crystal & system & theory & remark & result \\
\hline
gaseous SiClBr2 & name: dibromochlorosilyl radical & CCSD(T)//ωB97X-D3(BJ) & not checked against measurements & vertical IP 8.80 eV; vertical electron affinity 2.09 eV; adiabatic electron affinity E$_{ea}$ 3.07 eV; first VDE of the corresponding monoanion 3.83 eV \\
gaseous Y(EtCp)2 & name: bis(ethylcyclopentadienyl)yttrium & PBE0-D3(BJ)//ωB97X-D3(BJ) & not checked against measurements & vertical IP 4.58 eV; adiabatic ionization energy (rearranged cation) 4.25 eV; vertical electron affinity 0.27 eV; adiabatic electron affinity E$_{ea}$ 0.36 eV; first VDE of the corresponding monoanion 0.36 eV \\
gaseous BCl(NMe2) & name: chloro(dimethylamido)boron & ωB97M-V//ωB97X-D3(BJ) & not checked against measurements & vertical IP 7.73 eV; AIE 6.27 eV; vertical electron affinity 0.15 eV; adiabatic electron affinity E$_{ea}$ 0.65 eV; first VDE of the corresponding monoanion 1.22 eV \\
gaseous Nb(NtBu)Cl2 & name: (tert-butylimido)dichloroniobium & r2SCAN-D4//ωB97X-D3(BJ) & not checked against measurements & vertical IP 7.92 eV; AIE 7.48 eV; vertical electron affinity 1.30 eV \\